Calculated properties

With LAK on r2SCAN geometries, we obtain for an In atom (neighbours O at 2.03, 2.11, 2.14, 2.19 and 2.41 Å; nearest metal Ga at 3.18 Å; 4.86 Å from the defect) at an O vacancy (charge +1; the missing O was bonded to 2 Ga and 2 Zn; nearest metals Ga at 1.8 Å, Zn at 2.2 Å, Zn at 2.4 Å, Ga at 3.0 Å and Zn at 3.1 Å) in amorphous In-Ga-Zn-O (In:Ga:Zn = 1:3:6) (remark: a learned potential made the glass; it may ionize in a larger cell; this form is never the stable one in HSE06) a net s spin on the atom (in its PAW sphere) of 0.005 electrons, a net p spin on the atom (in its PAW sphere) of 0.002 electrons and a net d spin on the atom (in its PAW sphere) of 0.000 electrons.

Calculations on an H atom (neighbours Ga at 1.63 Å (which has 3 O), In at 2.19 Å (4 O); nearest O at 2.57 and 2.79 Å) at an O vacancy holding one H (charge 0; as H on metal; the missing O was bonded to 1 In and 2 Ga; nearest metals In at 1.9 Å, Ga at 2.0 Å, Ga at 2.3 Å, Ga at 3.2 Å and Ga at 3.6 Å) in amorphous In-Ga oxide (In:Ga = 1:5) with HSE06 on r2SCAN geometries (remark: a learned potential made the glass; this form is never the stable one in HSE06) yield a net s spin on the atom (in its PAW sphere) of 0.044 electrons.

With r2SCAN, we obtain for an In atom (neighbours O at 2.16, 2.17, 2.19, 2.20, 2.29 and 2.33 Å; nearest metal Zn at 3.04 Å; 5.35 Å from the defect) at an O vacancy (charge +1; the missing O was bonded to 2 In and 1 Zn; nearest metals In at 1.9 Å, In at 1.9 Å, Zn at 2.9 Å, Zn at 3.4 Å and Ga at 3.6 Å) in amorphous InGaZnO4 (remark: a learned potential made the glass; this form is never the stable one in HSE06) a net s spin on the atom (in its PAW sphere) of 0.001 electrons, a net p spin on the atom (in its PAW sphere) of 0.000 electrons and a net d spin on the atom (in its PAW sphere) of 0.000 electrons.

Calculations on an O atom (neighbours Ga at 2.07 Å (which has 5 O), In at 2.19 Å (5 O), In at 2.24 Å (6 O), In at 2.57 Å (6 O); 1.59 Å from the defect) at an O vacancy (charge +1; the missing O was bonded to 1 In and 2 Ga; nearest metals Ga at 1.7 Å, In at 1.9 Å, Ga at 2.3 Å, In at 2.7 Å and Ga at 3.5 Å) in amorphous In-Ga oxide (In:Ga = 1:2) with LAK on r2SCAN geometries (remark: a learned potential made the glass; this form is never the stable one in HSE06) yield a net s spin on the atom (in its PAW sphere) of 0.012 electrons and a net p spin on the atom (in its PAW sphere) of 0.070 electrons.

With LAK on r2SCAN geometries, we obtain for an O atom (neighbours Ga at 1.80 Å (which has 3 O), Zn at 1.98 Å (4 O), In at 2.12 Å (5 O); 2.98 Å from the defect) at an O vacancy (charge +1; the missing O was bonded to 1 In, 1 Ga and 2 Zn; nearest metals Ga at 2.0 Å, Zn at 2.1 Å, Zn at 2.3 Å, In at 2.6 Å and Ga at 3.3 Å) in amorphous In-Ga-Zn-O (In:Ga:Zn = 3:1:2) (remark: a learned potential made the glass; this form is never the stable one in HSE06) a net s spin on the atom (in its PAW sphere) of 0.006 electrons and a net p spin on the atom (in its PAW sphere) of 0.086 electrons.

Calculations on a Ga atom (neighbours O at 1.81, 1.85, 1.85 and 1.87 Å; nearest metal Ga at 2.90 Å; 4.75 Å from the defect) at an O vacancy holding one H (charge 0; as H on metal; the missing O was bonded to 3 Ga; nearest metals Ga at 1.7 Å, Ga at 1.8 Å, Ga at 2.1 Å, Ga at 3.4 Å and Ga at 3.4 Å) in amorphous Ga2O3 with r2SCAN (remark: a learned potential made the glass; this form is never the stable one in HSE06) yield a net s spin on the atom (in its PAW sphere) of 0.002 electrons, a net p spin on the atom (in its PAW sphere) of 0.003 electrons and a net d spin on the atom (in its PAW sphere) of 0.001 electrons.

Calculations on a Zn atom (neighbours O at 1.98, 1.99 and 2.02 Å; H at 1.93 Å; nearest metal Ga at 2.92 Å; 1.77 Å from the defect) at an O vacancy holding one H (charge 0; as H on metal; the missing O was bonded to 2 Ga and 1 Zn; nearest metals Zn at 1.8 Å, Ga at 1.9 Å, Ga at 2.1 Å, Zn at 3.4 Å and Ga at 3.5 Å) in amorphous Ga-Zn oxide (Ga:Zn = 1:1) with LAK on r2SCAN geometries (remark: a learned potential made the glass; this form is never the stable one in HSE06) yield a net s spin on the atom (in its PAW sphere) of 0.012 electrons, a net p spin on the atom (in its PAW sphere) of 0.012 electrons and a net d spin on the atom (in its PAW sphere) of 0.013 electrons.

With r2SCAN, we obtain for a Ga atom (neighbours O at 1.87, 1.88, 1.90 and 1.91 Å; nearest metal In at 3.14 Å; 4.4 Å from the defect) at an O vacancy (charge +1; the missing O was bonded to 4 In; nearest metals In at 2.1 Å, In at 2.2 Å, In at 2.3 Å, In at 2.7 Å and Ga at 3.6 Å) in amorphous indium-gallium oxide (2:1 In:Ga) (remark: a learned potential made the glass; this form is never the stable one in HSE06) a net s spin on the atom (in its PAW sphere) of 0.003 electrons, a net p spin on the atom (in its PAW sphere) of 0.003 electrons and a net d spin on the atom (in its PAW sphere) of 0.001 electrons.